[r²SCAN] MgGeS3 [Cc]: atomic volume = 22.4 A^3/atom
[r²SCAN] YTiSi [P4/nmm]: atomic volume = 20.7 A^3/atom
[r²SCAN] Pb4OF6 [P-43m]: atomic volume = 18.8 A^3/atom
[r2SCAN+rVV10] BaPb3 [Pm-3m]: atomic volume = 32.5 A^3/atom